Calculations on Ir(cod) adsorbed on Ir(211) (cod: 1,5-cyclooctadiene) with rev-vdW-DF2 yield a shortest bond from adsorbate Ir to surface Ir of 2.63 Å, a longest Ir-C bond length within the adsorbate of 2.21 Å and a longest C-C bond length within the adsorbate of 1.54 Å.